the reaction SiH4* → SiH3* + H* on Ir(211) precovered with 1.6 acac per nm², 1.82 nm² cell, acac: acetylacetonate; RPBE//rev-vdW-DF2 (remark: the layer has a lower arrangement that the search missed; counts from the reactant's rearranged layer; the search may have missed a lower arrangement of the layer; the saddle is mainly another motion than the bond's breaking; further bonds break past the saddle); Ea,app (from the gas-phase reactant): 1.23 eV